| compound | space group | case | theory | remark | result |
|---|---|---|---|---|---|
| Y3Au4Si4 | Immm | - | MACE-MPA-0 (machine-learned potential) | - | enthalpy of formation -0.7 eV per atom |
| Ca2Rh4InGa3 | C222 | - | DFT-r2SCAN | - | a-axis length 6.120 Å; length of lattice vector b 6.121 Å; cell parameter along the c axis 10.06 Å |
| Zr6Ru5Pd | Immm | (001) surface, 20.7 Å film | DFT-HSE06 | - | work function 4.1 eV |
| NiSeS | P2_13 | - | DFT-PBEsol | - | enthalpy of formation -0.3 eV per atom |
| MgV2O4 | I4_1/amd | Ca_Mg center, 1 in 4 | DFT-PBEsol | not the ground state | density of states N(E) averaged over approximately EF ± 0.4 eV 0.607 states/eV per atom; spin polarization near EF 75.98 %; net spin magnetisation per cell 15.39 μ_B; largest local magnetic moment (spin contribution) 1.574 μ_B |
| ScBi3O6 | P2_1/c | Hf_Bi center (6-fold site), 1 in 12 | DFT-PBEsol | doubtful | calculated widest band gap in the vicinity of the Fermi level 1.129 eV |
| CaSn2O4 | Imma | Sb_Sn center (6-fold site), 1 in 8 | DFT-r2SCAN | - | calculated widest band gap in the vicinity of the Fermi level 1.331 eV; calculated energy gap between occupied and unoccupied states 0.000 eV |
| Ta5MoN6 | P-6 | neutral Mo-on-Ta antisite (site 3 of 4), 36-atom cell | DFT-r2SCAN | - | density of states N(E) averaged over approximately EF ± 0.4 eV 0.318 states/eV per atom |